When monoclinic ordered In2S1.5Se1.5 [C2, no. 5] is calculated with DFT-PBEsol, the average volume per atom is 23.7 Å^3/atom.

We ran SG4 on a Na(Cu) center in 2H-ScCuO2 [P63/mmc, no. 194] (1 of 8 replaced) and found that its theoretical largest energy gap near the Fermi level is 2.193 eV and its theoretical electronic gap between occupied and empty levels is 2.193 eV. When undoped ScCuO2 (phase not stated) is measured, the band gap is 3.5 eV.

We ran hybrid DFT (HSE06) on a (100) slab of monoclinic Cd6SSe4Te [C2, no. 5] (19.4 Å thick layer) and found that its theoretical band-gap energy is 1.84 eV.

When a Cd(Cu) center in monoclinic Y2CuTe [P21/m, no. 11] (1 of 8 replaced) is calculated with DFT-PBEsol, the DOS within ~0.4 eV of E_F is 0.738 states/eV per atom.

We ran DFT-PBEsol on a thin film exposing the (110) face of RuPtNi2Al2 (with a thickness of about 8 Å) and found that its DOS within ~0.2 eV of E_F is 0.764 states/eV per atom.

We ran MACE-MPA-0 (machine-learned potential) on VCoGe [Pnma] and found that its enthalpy of formation is -0.31 eV atom⁻¹.

When a Pd(Ni) center (11-fold site) in orthorhombic YNi2Zn [Pmma, no. 51] (Pd doping level: 12.5%) is calculated with DFT (r2SCAN), the lattice parameter along the a axis is 4.962 angstrom, the lattice parameter b is 3.990 angstrom, the c-axis lattice parameter is 6.586 angstrom, the average nearest-neighbor distance at the 11-coordinate dopant site is 2.683 angstrom and the volume change per atom is 2.510 %.

We ran DFT (r2SCAN) on a neutral V(Al) center (site 1 of 5) in triclinic Mo2CoAl9 [P1, no. 1] (36-site supercell, all Δμ = 0 relative to the elemental phases) and found that its formation energy is 1.53 eV.

We ran hybrid DFT (HSE06) on a Nb(Cd) center in wurtz-stannite Ag2CdSiS4 (1 of 4 replaced) (remark: doubtful: it includes the strain energy of another functional's geometry) and found that its substitution energy is 1.72 eV.

When a Tc(Re) center in double perovskite Ba2CaReO6 [I4/m, no. 87] (1 of 4 replaced) is calculated with DFT (r2SCAN) (remark: doubtful), the substitution energy is 0.82 eV.

We ran WC on a (100) slab of tetragonal Li2MgTiO4 [I-4m2, no. 119] (4.0 Å thick layer) (remark: doubtful: it includes the strain energy of another functional's geometry) and found that its γ_surf is 0.74 J m-2.

When the (11-20) surface of Cd3Hg2S2Te3 [R3m] (6.6 Å film) is calculated with mBEEF, the electron affinity is 4.30 eV.

When a Ca(Mg) center (10-fold site) in orthorhombic Mg5YPt [Cmcm, no. 63] (1 of 30 replaced) is calculated with DFT (LDA), the DOS within ~0.4 eV of E_F is 0.500 states/eV per atom.

When orthorhombic Cs2CaI3Cl [Immm, no. 71] is calculated with hybrid DFT (HSE06), the enthalpy of formation is -1.96 eV atom⁻¹.

When a Ti(V) center (site 1 of 2) in triclinic VSb2Se4 [P-1, no. 2] (1 of 4 replaced) is calculated with rVV10, the substitution energy is -0.65 eV.

When Zn at the B position (site 1 of 2) in triclinic Cd2B2O5 (cadmium pyroborate) [P-1] (substitution level 1/8) is calculated with DFT (r2SCAN), the substitution energy is 5.49 eV.